r²SCAN run on Sc4CS4 (P-1) finished: net magnetic moment μ = 0.0 μ_B/atom
r2SCAN+U+rVV10 run on NdNi2SbO6 (R3) (remark: 4f moments left out) finished: largest atom-resolved magnetic moment = 1.67 μ_B, magnetisation μ_0M = 0.00 T, energy of the lowest non-ferromagnetic order relative to the ferromagnetic state = -42 meV per magnetic atom
r²SCAN run on MnIr3Ga2 (P-3m1) finished: formation enthalpy = -0.5 eV per atom
r2SCAN+rVV10 run on Ag2Zn3SiAs4 (Pmma) finished: volume per atom = 20 Å³/atom
r²SCAN run on FrRb2NaRu2O8 (P-3m1) finished: largest atom-resolved magnetic moment = 0.78 μ_B, magnetisation μ_0M = 0.00 T, energy of the lowest non-ferromagnetic order relative to the ferromagnetic state = -5 meV per magnetic atom
r2SCAN+U run on β-chromium phosphate finished: modulus of rigidity = 88 GPa, E = 217 GPa
r²SCAN run on ReCoCu2AuGe (I4/mmm) finished: net magnetic moment μ = 0.0 μ_B/atom
HSE run on CsNiO2 (P4_12_12) finished: volume per atom = 18 Å³/atom
r²SCAN run on silicon pyrophosphate (P6_3/m) finished: formation enthalpy = -2.5 eV per atom
r²SCAN run on La5YGe4 (P1) finished: mass per unit volume = 5.98 g cm⁻³, formation energy with respect to competing phases = 41 meV per atom, cohesive energy E_c = 4.81 eV per atom, Fermi-level density of states = 0.19 per eV per atom
r²SCAN run on Ti2Mn3Al (C2/m), (22-1) facet finished: vacuum work function = 4.2 eV
r²SCAN run on SrCaAgF5 (P2_12_12_1) finished: volume per atom = 14 Å³/atom
r²SCAN run on K3RuO3 (P4_2/mnm) finished: formation enthalpy = -1.3 eV per atom
r²SCAN run on half-Heusler LiCdP (F-43m) finished: bulk modulus = 59 GPa
r²SCAN run on TiRu2O6 (P21/c) finished: mass per unit volume = 6.07 g cm⁻³, formation energy with respect to competing phases = 32 meV per atom, cohesive energy E_c = 5.69 eV per atom, Fermi-level density of states = 0.23 per eV per atom
r2SCAN+rVV10 run on Re3Se4Cl (P-1) finished: modulus of rigidity = 23 GPa, E = 56 GPa